interstitial O2 in a-InGaZnO4 (cooling rate 270 K/ps), charge -1, as a superoxide ion, with O bonded to Ga at 2.20 Å, In at 2.46 Å, and O bonded to In at 2.26 Å / r²SCAN (remark: a learned potential made the glass) / distance between the two bonded oxygen atoms 1.320 Å / highest harmonic LVM wavenumber of the defect in a rigid host 1194 cm^-1 / avg. Bader charge per atom of that O -0.40 e